Computed values

Crystal & Case & Functional & Remark & Interatomic distance between bonded Si and F atoms [Å] & Shortest Si–Si bond [Å] & Si-Si bond length (max) [Å] & d(Si–O_ads) [Å] \\
\hline
(2×1)-reconstructed Si(100) surface with each dimer atom capped by one F & surface Si atom (bonded to F and 3 Si, and to O of the adsorbate; 1.4 Å below the adsorbate-free surface's top heavy atom) beside reacted RuO4 (split into O2Ru (on Si) and 2 × O (on Si)), surface coverage 0.85 nm⁻² & r2SCAN+rVV10 & other products may be lower & 1.61 & 2.36 & 2.55 & 1.80 \\